CSi5 [C2/m] | PET-OMat-S (machine-learned potential) | atomic volume: 16.7 A^3/atom
LiYSe2 [R-3m] | DFT (r2SCAN) | lattice parameter a: 4.057 angstrom | unit-cell parameter c: 19.43 angstrom